Simulation summary

Task: estimate the r²SCAN with HSE06 band edges result for oxygen-site nitrogen in calcite-type zinc carbonate.
Answer: zero-phonon transition energy for electron capture by the q = 0 defect 3.34 eV, lattice relaxation energy for electron capture by the 0 charge state 1.26 eV, mean phonon energy of the q → q − 1 electron-capture transition with q = 0 102 meV, lower bound on the Huang–Rhys factor S for electron capture in charge state 0 12.4, classical electron capture barrier for charge state 0 0.86 eV and emission peak energy for radiative electron capture in charge state 0 2.08 eV

Task: estimate the r²SCAN result for silicon-site aluminum adjacent to nitrogen-site carbon in Si2N2O (disilicon dinitride oxide) (Cmc2_1, No. 36) (remark: the host may rearrange around Al_Si–C_N(+2)).
Answer: metastable (1+/2+) CTL above the VBM 0.48 eV

Q: What does HSE give for the Pd(AsF6)2 (01-2) surface (P-1, No. 2) (terminated by half a layer of F, with half a layer of F, half a layer of PdAs2, half a layer of F, half a layer of F and 2 F beneath, from the bulk band edges)?
A: The ionisation energy is 11.09 eV.

Task: estimate the r²SCAN result for the TiWN2 (110) surface (P4/mmm, No. 123) (TiWN2-terminated, with TiWN2 beneath).
Answer: direction-averaged surface stress (tensile positive) 7.9 N/m

Q: What does r²SCAN+rVV10 give for the (111) surface of CaAuBi (F-43m) (ending in Ca over Au)?
A: The electron work function is 2.83 eV.

Q: What does r²SCAN give for a self-trapped hole in La2MgGeO6 (R-3)?
A: The self-trapping energy E_ST is 0.45 eV, the level position above the VBM is 1.69 eV and the energy cost of the lattice distortion is 1.24 eV.

Task: estimate the r²SCAN+rVV10 with HSE06 band edges result for an interstitial nitrogen atom in zincblende indium phosphide (F-43m, No. 216).
Answer: zero-phonon transition energy for electron capture by the q = +1 defect 0.78 eV and lattice relaxation energy for electron capture by the +1 charge state 0.48 eV

Task: estimate the HSE result for oxygen-site nitrogen in Ba4SrO5 (I4/m, No. 87) (Wyck. 2b, frac. coords. 0 0 0.5).
Answer: (1−/0) CTL above the VBM 2.22 eV and (1−/0) CTL below the CBM 1.27 eV

Q: What does HSE give for Al on Ge's site in diamond-cubic Ge (Fd-3m)?
A: The (1−/0) CTL above the VBM is 0.01 eV and the (1−/0) CTL below the CBM is 0.75 eV.
As measured, Ge (Fd-3m) has a defect level above the valence band of 0.01 eV (for Al, acceptor ionization energy).

Q: What does r²SCAN+rVV10 give for the (001) surface of C4H4BrCsN2O3 (P21/c) (ending in H over O)?
A: The surface energy is 0.19 J m-2.

Q: What does r²SCAN with HSE06 band edges give for an oxygen vacancy in Bi6Ti3TeO18 (P1, No. 1) (Wyckoff position 1a at (0.39, 0.04, 0.91), chemical potentials most favourable to the defect) (remark: further charges may be stable)?
A: The energy of defect formation with the Fermi level at the gap centre is 1.09 eV.

Q: What does r²SCAN with HSE06 band edges give for arsenic-site silicon in quartz-type boron arsenate (P3_121, No. 152) (remark: further charges may be stable)?
A: The emission FWHM at room temperature for electron capture in charge state 0 is 0.90 eV.